Simulation summary

When Rb₂SiF₆ in P6₃mc is calculated with HSE06 hybrid DFT, the theoretical least direct gap is 9.64 eV.
We ran HSE06 hybrid DFT on LuBiSe₃ in C2/m and found that its theoretical least direct gap is 2.19 eV.
We ran HSE06 hybrid DFT on LaCrTeO₆ in P3̄1c and found that its theoretical least direct gap is 4.59 eV.
We ran r2SCAN meta-GGA on Ba₃WO₆ in P1̄ and found that its theoretical least direct gap is 3.17 eV.
When Zn₂PN₃ in Cmc2₁ is calculated with HSE06 hybrid DFT, the theoretical least direct gap is 4.97 eV and the density is 5.38 g/cm³.
When Cs3Sc2Br9 in R-3m is calculated with HSE06 hybrid DFT, the theoretical least direct gap is 4.15 eV.
When VO in P63/mmc is calculated with HSE06 hybrid DFT, the theoretical least direct gap is 2.20 eV.
We ran GGA-PBE on PbSe in I2₁3 and found that its theoretical least direct gap is 0.35 eV. When PbSe (rocksalt, Fm-3m) is measured, the smallest direct gap is 0.29 eV (300 K, direct).
When ordered Sn₀.₅Si₀.₅O₂ in I4₁/amd (spin polarization neglected) is calculated with r2SCAN meta-GGA, the theoretical least direct gap is 3.16 eV.
When Ra₂VWO₆ in Fm3̄m is calculated with r²SCAN+U, the theoretical least direct gap is 1.41 eV.
We ran HSE06 hybrid DFT on RbTe in P6̄2m and found that its theoretical least direct gap is 1.74 eV.
We ran HSE06 hybrid DFT on LiLuSn2N4 in P2/m and found that its theoretical least direct gap is 3.08 eV.
We ran HSE06 hybrid DFT on TlBrO3 in R3m and found that its theoretical least direct gap is 5.13 eV.
We ran r²SCANh on Li4Cu2Se3 in Imm2 and found that its theoretical least direct gap is 2.31 eV and its density is 4.31 g/cm³.
We ran HSE06 hybrid DFT on Se₂Br in Cm and found that its theoretical least direct gap is 1.87 eV.
We ran HSE06 hybrid DFT on BaO₂ in P6₃/mmc and found that its theoretical least direct gap is 4.62 eV.